DFT results

crystal, space group, system, theory, result
bixbyite In2O3, Ia-3, "Cl-for-O substitution (Cl_{O}), charge +1", DFT (r2SCAN), on-site force constant of Cl (softest direction) 5.9 eV/Å²; on-site force constant of Cl (intermediate direction) 6.7 eV/Å²; on-site force constant of Cl (stiffest direction) 17.6 eV/Å²
3C-SiC, F-43m, "Cl on C's site, charge +3", DFT (r2SCAN), on-site force constant of Cl (in any direction) 11.1 eV/Å²